DFT results

Ba2AlAs(010) surface in Amm2, No. 38, d_slab = 12.7 Å | DFT (PBE) | surface energy: 0.61 J/m2
Cs2NaBr3(11-20) surface in P-3m1, No. 164, d_slab = 9.5 Å | DFT (PBEsol) | surface energy: 0.14 J/m2
GeC5(11-20) surface in P3m1, No. 156, d_slab = 5.5 Å | DFT-LDA (remark: doubtful: it includes the strain energy of another functional's geometry) | surface energy: -0.56 J/m2
Ru5Pt(010) surface in Pmmn, No. 59, d_slab = 19.3 Å | DFT (PBEsol) | surface energy: 3.33 J/m2
CsKH2F4(100) surface in I422, No. 97, d_slab = 11.9 Å | PBE+D3(BJ) (remark: doubtful: it includes the strain energy of another functional's geometry) | surface energy: 0.17 J/m2
m-ZrO2(010) surface, d_slab = 10.4 Å | SevenNet-l3i5 (machine-learned potential) | surface energy: 2.02 J/m2; vs measured: ZrO2 (monoclinic, P21/c): mean surface energy 3.4 J/m² (surface enthalpy, anhydrous surface, averaged over facets, calorimetry on nanoparticles)
MnFePtNi(11-20) surface in R3m, No. 160, d_slab = 4.0 Å | DFT (PBEsol) (remark: not the ground state) | surface energy: 2.32 J/m2
Ge2SiN4(010) surface in P21/m, No. 11, d_slab = 4.6 Å | MACE-MPA-0+D3(BJ) (machine-learned potential) | surface energy: 2.28 J/m2
tetragonal WO3(100) surface in P4/ncc, No. 130, d_slab = 13.2 Å | DFT (PBEsol) | surface energy: 0.94 J/m2
Nb2CN(11-20) surface in R-3m, No. 166, d_slab = 4.7 Å | PET-OMAD-S (machine-learned potential) | surface energy: 2.94 J/m2
BaCu2As2(101) surface in I4/mmm, No. 139, d_slab = 7.9 Å | optB88-vdW (remark: doubtful: it includes the strain energy of another functional's geometry) | surface energy: 0.71 J/m2
Si3C2Ge(100) surface in I-4m2, No. 119, d_slab = 6.5 Å | DFT (PBEsol) | surface energy: 1.35 J/m2
CaGaAl2As in P3m1, (11-20) surface, 8.5 Å film | DFT (PBE) | surface energy: 0.60 J/m2
pyrite-type CuS2(001) surface, d_slab = 5.7 Å | r²SCAN+D3(BJ) (remark: doubtful: it includes the strain energy of another functional's geometry) | surface energy: 0.46 J/m2
TiN(10-10) surface in P63/mmc, No. 194, d_slab = 7.6 Å | r2SCAN meta-GGA (remark: doubtful: it includes the strain energy of another functional's geometry) | surface energy: 2.31 J/m2
Nb2As3P(010) surface in Cm, No. 8, d_slab = 5.0 Å | PET-OMAD-S (machine-learned potential) | surface energy: 1.71 J/m2
NiCu2(001) surface in Immm, No. 71, d_slab = 11.2 Å | DFT (PBEsol) | surface energy: 2.00 J/m2
Nb2Se3(010) surface in P21/m, No. 11, d_slab = 5.2 Å | r2SCAN meta-GGA (remark: doubtful: it includes the strain energy of another functional's geometry) | surface energy: 0.71 J/m2
Pd2TeS3(001) surface in P21, No. 4, d_slab = 18.6 Å | r2SCAN meta-GGA (remark: doubtful: it includes the strain energy of another functional's geometry) | surface energy: -0.33 J/m2
WMo3 in C2/m, (100) surface, 8.9 Å film | MACE-MPA-0 (machine-learned potential) | surface energy: 2.90 J/m2
Sc3In2N5(010) surface in Immm, No. 71, d_slab = 6.8 Å | DFT (PBEsol) | surface energy: 1.11 J/m2
anatase-type SnO2(100) surface, d_slab = 4.0 Å | SevenNet-0+D3(BJ) (machine-learned potential) | surface energy: 0.96 J/m2
CoNiSi4(101) surface in P4/mmm, No. 123, d_slab = 6.2 Å | DFT (PBEsol) | surface energy: 1.50 J/m2
Ba2Si3Ge(010) surface in Imm2, No. 44, d_slab = 9.4 Å | SevenNet-l3i5 (machine-learned potential) | surface energy: 0.46 J/m2
Ga3Al2As5(11-20) surface in R3m, No. 160, d_slab = 6.1 Å | MACE-MPA-0+D3(BJ) (machine-learned potential) | surface energy: 0.86 J/m2
NaAlAsI(110) surface in Fmmm, No. 69, d_slab = 8.8 Å | PET-OMAD-S (machine-learned potential) | surface energy: 0.34 J/m2
Sc2AlN3(10-10) surface in P-3m1, No. 164, d_slab = 5.3 Å | DFT (PBEsol) | surface energy: 2.74 J/m2
Co4Pt2Ni(100) surface in C2/m, No. 12, d_slab = 8.5 Å | EAM (force field) | surface energy: 2.43 J/m2
Al3As2Sb(100) surface in I-4m2, No. 119, d_slab = 4.2 Å | DFT (PBE) | surface energy: 0.51 J/m2
CrMoCN(11-20) surface in P3m1, No. 156, d_slab = 5.6 Å | vdW-DF-cx (remark: doubtful: it includes the strain energy of another functional's geometry) | surface energy: 2.96 J/m2
VSe(11-20) surface in P63/mmc, No. 194, d_slab = 3.6 Å | PET-OMat-S (machine-learned potential) (remark: not the ground state) | surface energy: 0.35 J/m2
B19 WIr(100) surface, d_slab = 8.9 Å | DFT-LDA (remark: doubtful: it includes the strain energy of another functional's geometry) | surface energy: 3.47 J/m2